Calculated properties

two-step thermal ALD of Rh on the Rh(111) substrate (A: Rh(Me-amd)(CO)2, B: N2O), doses: 10 Pa for 2 s then 100 Pa for 10 s, with 5 s purges, Me-amd: N,N'-dimethylacetamidinate
functional: a mean-field microkinetic model on r²SCAN+rVV10//rev-vdW-DF2 (worse than guessing on published processes)
remark: this model missed its lab check; the model has no sink for the precursor's carbon, so any that stays limits growth; the slab's lower magnetic state isn't used; self-limited growth, with solid C favoured; not yet steady
net Rh loading per cycle at T = 200 °C: 0.84 atoms/nm²